Simulation summary

With r2SCAN + SOC, we obtain for p-type conduction in AuIrSe2 (R-3m) (remark: The undoped crystal's own electrons and holes change the coefficient by 10 μV/K or more up to 10¹⁸ per cm³ at 600 K and up to 10¹⁹ at 900 K, and the second set's often at heavier doping and lower temperature too. Those values, of which some even have their sign reversed, hang on the gap, and on giving electrons and holes the same relaxation time. r2SCAN usually makes a gap too narrow. HSE06 gives these bands a gap of 1.40 eV) a Seebeck coefficient at 600 K (doping 1e+18 per cm³) of 644 μV/K, a Seebeck coefficient at 600 K (doping 1e+19 per cm³) of 492 μV/K, a Seebeck coefficient at 600 K (doping 1e+20 per cm³) of 294 μV/K and a Seebeck coefficient at 600 K (doping 1e+21 per cm³) of 107 μV/K.

With r2SCAN + SOC, we obtain for p-type conduction in Cu2CdSiTe2Se2 (Fmm2) (remark: The undoped crystal's own electrons and holes change the coefficient by 10 μV/K or more up to 10¹⁸ per cm³ at 600 K and up to 10¹⁹ at 900 K, and the second set's often at heavier doping and lower temperature too. Those values, of which some even have their sign reversed, hang on the gap, and on giving electrons and holes the same relaxation time. r2SCAN usually makes a gap too narrow. HSE06 gives these bands a gap of 1.08 eV) a Seebeck coefficient at 600 K (doping 1e+18 per cm³) of 521 μV/K, a Seebeck coefficient at 600 K (doping 1e+19 per cm³) of 398 μV/K, a Seebeck coefficient at 600 K (doping 1e+20 per cm³) of 231 μV/K and a Seebeck coefficient at 600 K (doping 1e+21 per cm³) of 119 μV/K.

With r2SCAN + SOC, we obtain for negative charge carriers (e⁻) in Au3GeP7 (P2_1/m) (remark: The undoped crystal's own electrons and holes change the coefficient by 10 μV/K or more up to 10²⁰ per cm³ at 300 K, up to 10²⁰ at 600 K and up to 10²¹ at 900 K, and the second set's often at heavier doping and lower temperature too. Those values, of which some even have their sign reversed, hang on the overlap, and on giving electrons and holes the same relaxation time. r2SCAN can close a real gap. HSE06 gives these bands no gap) a Seebeck coefficient at 600 K (doping 1e+18 per cm³) of 8 μV/K, a Seebeck coefficient at 600 K (doping 1e+19 per cm³) of 7 μV/K, a Seebeck coefficient at 600 K (doping 1e+20 per cm³) of -4 μV/K and a Seebeck coefficient at 600 K (doping 1e+21 per cm³) of -40 μV/K.

With HSE06 + SOC, we obtain for negative charge carriers (e⁻) in ilmenite-type lithium metaarsenate (R-3) a Seebeck coefficient at 600 K (doping 1e+18 per cm³) of -506 μV/K, a Seebeck coefficient at 600 K (doping 1e+19 per cm³) of -310 μV/K and a Seebeck coefficient at 600 K (doping 1e+20 per cm³) of -134 μV/K.

Calculations on negative charge carriers (e⁻) in AgBi2InS5 (Cmc2_1) with r2SCAN + SOC (remark: The undoped crystal's own electrons and holes change the coefficient by 10 μV/K or more up to 10¹⁸ per cm³ at 900 K, and the second set's often at heavier doping and lower temperature too. Those values hang on the gap, and on giving electrons and holes the same relaxation time. r2SCAN usually makes a gap too narrow. HSE06 gives these bands a gap of 1.51 eV) yield a Seebeck coefficient at 600 K (doping 1e+18 per cm³) of -587 μV/K, a Seebeck coefficient at 600 K (doping 1e+19 per cm³) of -390 μV/K, a Seebeck coefficient at 600 K (doping 1e+20 per cm³) of -207 μV/K and a Seebeck coefficient at 600 K (doping 1e+21 per cm³) of -82 μV/K.

Calculations on negative charge carriers (e⁻) in barium perchlorate (Fddd) with HSE06 + SOC yield a Seebeck coefficient at 600 K (doping 1e+18 per cm³) of -648 μV/K, a Seebeck coefficient at 600 K (doping 1e+19 per cm³) of -453 μV/K, a Seebeck coefficient at 600 K (doping 1e+20 per cm³) of -281 μV/K and a Seebeck coefficient at 600 K (doping 1e+21 per cm³) of -158 μV/K.

Calculations on p-type conduction in Tl2Au2P2Se6 (C2/m) with r2SCAN + SOC (remark: The undoped crystal's own electrons and holes change the coefficient by 10 μV/K or more up to 10¹⁸ per cm³ at 900 K, and the second set's often at heavier doping and lower temperature too. Those values hang on the gap, and on giving electrons and holes the same relaxation time. r2SCAN usually makes a gap too narrow. HSE06 gives these bands a gap of 1.55 eV) yield a Seebeck coefficient at 600 K (doping 1e+18 per cm³) of 650 μV/K, a Seebeck coefficient at 600 K (doping 1e+19 per cm³) of 453 μV/K, a Seebeck coefficient at 600 K (doping 1e+20 per cm³) of 260 μV/K and a Seebeck coefficient at 600 K (doping 1e+21 per cm³) of 84 μV/K.

With r2SCAN + SOC, we obtain for p-type conduction in inverse perovskite Sc3InC (remark: The undoped crystal's own electrons and holes change the coefficient by 10 μV/K or more up to 10²⁰ per cm³ at 300 K, up to 10²⁰ at 600 K and up to 10²¹ at 900 K, and the second set's often at heavier doping and lower temperature too. Those values, of which some even have their sign reversed, hang on the overlap, and on giving electrons and holes the same relaxation time. r2SCAN can close a real gap. HSE06 gives these bands no gap) a Seebeck coefficient at 600 K (doping 1e+18 per cm³) of -25 μV/K, a Seebeck coefficient at 600 K (doping 1e+19 per cm³) of -23 μV/K, a Seebeck coefficient at 600 K (doping 1e+20 per cm³) of 3 μV/K and a Seebeck coefficient at 600 K (doping 1e+21 per cm³) of 90 μV/K.